First-principles data

PET-OMat-S (machine-learned potential) gives a substitutional I impurity at the Cl site (12-fold site) in Ba2SrCl6 in P-62m, no. 189 (1 in every 36 substituted) a substitution energy of 1.8 eV. r2SCAN gives Mg2CdZnO4 in Cmmm, no. 65 a mean electron effective mass of 0.23 m_e.